Computed values

1. YPdSn (Pnma): Ziman's formula (on r²SCAN's electron-phonon coupling, with PBEsol's spin-orbit correction) d ln ρ_e-ph/dT at room temperature (r2SCAN, SOC-corrected where applicable) 0.346 % per K
2. δ-AuSn (P63/mmc): Ziman's formula (on r²SCAN's electron-phonon coupling, with PBEsol's spin-orbit correction) d ln ρ_e-ph/dT at room temperature (r2SCAN, SOC-corrected where applicable) 0.340 % per K
3. Ca₂IrPdP₂ (Pmc2₁): Ziman's formula (on r²SCAN's electron-phonon coupling, with PBEsol's spin-orbit correction) d ln ρ_e-ph/dT at room temperature (r2SCAN, SOC-corrected where applicable) 0.367 % per K
4. La₃HfPd₁₂ (P4/mmm): Ziman's formula (on r²SCAN's electron-phonon coupling, with PBEsol's spin-orbit correction) d ln ρ_e-ph/dT at room temperature (r2SCAN, SOC-corrected where applicable) 0.348 % per K
5. VW7 (R-3m): Ziman's formula (on r²SCAN's electron-phonon coupling, with PBEsol's spin-orbit correction) d ln ρ_e-ph/dT at room temperature (r2SCAN, SOC-corrected where applicable) 0.379 % per K
6. AlHf₃N₂ (P6₃/mmc): Ziman's formula (on r²SCAN's electron-phonon coupling, with PBEsol's spin-orbit correction) d ln ρ_e-ph/dT at room temperature (r2SCAN, SOC-corrected where applicable) 0.406 % per K
7. Hf₂NbAl (P4/mmm), spin-orbit: if heavy: Ziman's formula (on r²SCAN's electron-phonon coupling, with PBEsol's spin-orbit correction) d ln ρ_e-ph/dT at room temperature (r2SCAN, SOC-corrected where applicable) 0.351 % per K
8. CoPd2Te2 (Ibam): Ziman's formula (on r²SCAN's electron-phonon coupling, with PBEsol's spin-orbit correction) d ln ρ_e-ph/dT at room temperature (r2SCAN, SOC-corrected where applicable) 0.352 % per K
9. Ti₂Ir₆B (Fm3̄m): Ziman's formula (on r²SCAN's electron-phonon coupling, with PBEsol's spin-orbit correction) d ln ρ_e-ph/dT at room temperature (r2SCAN, SOC-corrected where applicable) 0.360 % per K
10. Zr₅NiSn₃ (P6₃/mcm): Ziman's formula (on r²SCAN's electron-phonon coupling, with PBEsol's spin-orbit correction) d ln ρ_e-ph/dT at room temperature (r2SCAN, SOC-corrected where applicable) 0.344 % per K
11. InTe (Fm-3m): Ziman's formula (on r²SCAN's electron-phonon coupling, with PBEsol's spin-orbit correction) d ln ρ_e-ph/dT at room temperature (r2SCAN, SOC-corrected where applicable) 0.340 % per K
12. Y₃Pd₂Au₃ (P4/mmm), spin-orbit: if heavy: Ziman's formula (on r²SCAN's electron-phonon coupling, with PBEsol's spin-orbit correction) d ln ρ_e-ph/dT at room temperature (r2SCAN, SOC-corrected where applicable) 0.345 % per K